Calculated properties

Crystal, Space group, Case, Method, Remark, Net moment [μB per atom]
CoNi₄, "R3̄m, no. 166", -, PBEsol+SOC, -, 0.83
UPt₄B, "P6/mmm, no. 191", -, HSE06 hybrid DFT, "doubtful: the cells may be in different spin or electronic states, so their differences needn't come from the stated change", 0.35
Cu₂MnSiS₃Se, "Cm, no. 8", external pressure of 2.5 GPa, DFT-LDA, -, 0.62
RuCo₃NiAg₃, "P1, no. 1", "P1 site ordering, fraction of unlike pairs = 43%", HSE06 hybrid DFT, -, 0.92
YUBi₂, "P4/mmm, no. 123", -, r2SCAN meta-GGA, -, 0.73
W₃VS₇Te, "P3m1, no. 156", ferromagnetic, DFT-LDA, -, 0.06
MgVO₃, "R3̄, no. 148", ferromagnetic (101̄0) sheets with alternating magnetization, HSE06 hybrid DFT, -, 0.00
MgRh₂CoC, "P4/mmm, no. 123", -, DFT (PBEsol), -, 0.17
VCu₆In, "P4/mmm, no. 123", -, DFT-LDA, not the ground state, 0.19
stannite-type CuMn₂InSe₄, -, +0.5% uniaxial strain parallel to [110], r2SCAN meta-GGA, -, 0.00
CoAs₂O₆, "P3̄1m, no. 162", -, HSE06 hybrid DFT, -, 0.33
CrTi₂NbN₄, "R3m, no. 160", at the lattice parameters of CrV₂NbN₄, r2SCAN meta-GGA, -, 0.27